Calculated properties

Task: estimate the GFN1-xTB (tight binding) result for alpha-elemental tin (-1% biaxial strain parallel to (110)).
Answer: E(ε) − E(0) 2.082 meV/atom and ⟨σ$_{∥}$⟩ (tension positive) -0.943 GPa

Q: What does r²SCAN give for Mg$_{5}$TaO$_{6}$ (space group C2/m) (remark: doubtful: a missing or small moment may come from starting with too little spin, or none)?
A: The ΔE$_{f}$ is -2.41 eV atom⁻¹.

Q: What does HISS give for Li2CdSn (space group F-43m)?
A: The G$_{VRH}$ is 29.43 GPa, the E$_{VRH}$ is 72.20 GPa, the second-order elastic constant C$_{11}$ is 60.24 GPa, the second-order elastic constant C$_{12}$ is 35.95 GPa, the second-order elastic constant C$_{44}$ is 52.43 GPa and the ν$_{H}$ is 0.227.

Q: What does DFT-LDA give for SrRuIrAs$_{2}$ (space group I$\bar{4}$m2)?
A: The DOS near E$_{F}$ (about ±0.2 eV) is 0.392 states/eV per atom.